Calculated properties

Task: estimate the LDA result for RbAlS$_2$ in P4$_2$/m, #84.
Answer: relative energy vs. the Immm polymorph 31.38 meV/atom and harmonic average of the effective mass of holes over crystal directions 1.587 mₑ

Q: What does LDA give for K$_2$PdS$_2$ in Pbam, #55?
A: The relative energy vs. the Immm polymorph is 27.78 meV/atom.

Task: estimate the PET-MAD-S 1.6 (machine-learned potential) result for Ti$_3$Mo in Imma, #74 (remark: doubtful: it relaxed to a cell whose proportions differ from the given one's by over 8%).
Answer: relative energy vs. the Immm polymorph 98.75 meV/atom